Calculated properties

We ran PBEsol ΔSCF on r2SCAN geometries on aluminum replacing zinc in zinc monoselenide (charge +1, atom: Se with 1 Al at 2.41 Å and 3 Zn at 2.51 Å, 2.4 Å from the defect) (remark: such values missed their lab check, which had only other elements) and found that its core-level Se 3d binding-energy shift (relative to the perfect crystal) is 0.63 eV.
We ran r2SCAN ΔSCF on a defect pair of selenium on a lattice site and an interstitial nickel atom in elemental silicon (charge +2, atom: Se with 1 Ni at 2.33 Å and 4 Si at 2.45 to 2.68 Å, part of the defect) (remark: such values missed their lab check, which had only other elements; one k-point can split like atoms by about 0.3 eV; less sure, as charge may have moved towards the hole) and found that its core-level Se 3d binding-energy shift (relative to Se on Si's site at charge 0) is 1.05 eV and its final-state (screening) part of the Se 3d shift (relative to Se on Si's site at charge 0) is 0.06 eV.